Calculated properties

## amorphous 5:1:3 indium-gallium-zinc oxide, In atom (bonded to 6 O; 3.05 Å from the defect) at interstitial H (charge +1; as a hydroxyl; nearest metals In at 2.5 Å, In at 2.5 Å, In at 3.0 Å, In at 3.0 Å and In at 3.0 Å)
LAK on r2SCAN geometries results
remark: such values missed their lab check, which had only other elements; a learned potential made the glass
quadrupole coupling C_Q of ¹¹⁵In: -204 MHz

## amorphous 2:1:1 indium-gallium-zinc oxide, In atom (bonded to 5 O; 3.18 Å from the defect) at interstitial H (charge +1; as a hydroxyl; nearest metals Zn at 2.5 Å, In at 2.7 Å, In at 2.8 Å, In at 3.2 Å and In at 3.2 Å)
LAK on r2SCAN geometries results
remark: such values missed their lab check, which had only other elements; a learned potential made the glass
quadrupole coupling C_Q of ¹¹⁵In: -104 MHz